Computed values

According to r2SCAN, Ga7As6Bi (space group No. 119) has a lowest optical phonon at the zone centre (negative if imaginary) of 31.91 cm⁻¹, a mean lattice thermal conductivity at 300 K of 14.24 W/(m K), a lattice thermal conductivity across the c axis at 300 K of 17.98 W/(m K) and a mean lattice thermal conductivity at 300 K with a single isotope of each element of 14.48 W/(m K).
At the r2SCAN level, strontium metatantalate (space group No. 12) (+1.2% shear strain between [100] and [010]) shows a lowest optical phonon at the zone centre (negative if imaginary) of 105.7 cm⁻¹, a mean electronic relative permittivity of 3.613 and a long-wavelength refractive index (mean over directions) of 1.901.